Simulation summary

According to BLYP, the (110) surface of rocksalt titanium mononitride in Fm3̄m (film thickness 10.5 Å) has a N(E) within ~0.2 eV of EF of 0.496 states/eV per atom.
At the r²SCAN level, Sn substituting for In in InBSb2 in P-4m2 (1 in 8) shows a N(E) within ~0.4 eV of EF of 0.164 states/eV per atom.
According to PBE+D3, a substitutional Bi impurity at the Te site in zincblende cadmium telluride in F4̄3m (1/16 substitution) (remark: doubtful) has a total magnetization of the cell of 0.000 μB and a maximum atom-resolved spin moment of 0.000 μB.
At the GGA-PBE level, the (112̄0) surface of NbSiC₂ in P3m1 (film thickness 8.0 Å) shows a surface energy per unit area of 1.89 J/m².
At the GGA-PBE level, the (110) surface of tetragonal zircon BVO in I4₁/amd (film thickness 7.8 Å) shows a VBM depth below vacuum of 7.49 eV.
At the r²SCAN level, Ba₆BiLiN₂ in P6̄m2 shows an energy relative to the composition-weighted average of LiBa₃N and BiBa₃N in their P63/mmc forms of 51.98 meV per atom.
According to PBE+D3(BJ), a 2D form of SnHfS₂Se₂ in P2/m (3-layer) has an electron work function of 6.06 eV.
According to HSE06@PBE, the (110) surface of silicon dioxide in C222₁ (film thickness 13.2 Å) has a calculated energy band gap of 3.71 eV. Experiment gives bulk SiO2 (quartz, P3121) a band gap of 9.0 eV (approximate).
According to GGA-PBEsol, a substitutional Rb impurity at the Ba site in PbTiBa₂O₆ in Fm3̄m (1/6 substitution) (remark: doubtful) has a total magnetization of the cell of 0.285 μB and a maximum atom-resolved spin moment of 0.021 μB.
According to GGA-PBEsol, the (112̄0) surface of TiSiC₂ in P3m1 (film thickness 6.5 Å) has a surface energy per unit area of 2.10 J/m².
At the GGA-PBE level, ordered In₀.₇₅Al₀.₂₅N in Pm shows a mean In–neighbor distance (4 nearest neighbors) of 2.175 Å.
According to GGA-PBE, the (101̄0) surface of Co₂Pd in P6₃/mmc (film thickness 10.9 Å) has a N(E) within ~0.2 eV of EF of 1.316 states/eV per atom, a spin polarization P close to the Fermi level of -78.31 % and a maximum atom-resolved spin moment of 2.020 μB.
At the GGA-PBE level, a neutral Li vacancy in Li2MgMn3O8 in R-3m (28-atom cell) shows an average outward displacement of the defect's nearest neighbors of 0.047 Å and a maximum change in position of a host atom of 0.067 Å.
According to GGA-PBEsol, a substitutional Y impurity at the Hf site in hafnia in P4₂/nmc (1/8 substitution) has a lattice parameter a of 3.594 Å, a lattice parameter c of 5.131 Å, a mean dopant–neighbour distance over the 8 closest atoms of 2.316 Å and a volume change per atom of 2.401 %.
According to PET-OMat-S (machine-learned potential), the (010) surface of CoPdSi2 in P21/m (4.9 Å film) has a surface energy per unit area of 1.65 J/m².
According to GGA-PBEsol, the (010) surface of alumotantite (aluminium tantalate) (film thickness 16.9 Å) has a CBM depth below vacuum of 3.83 eV.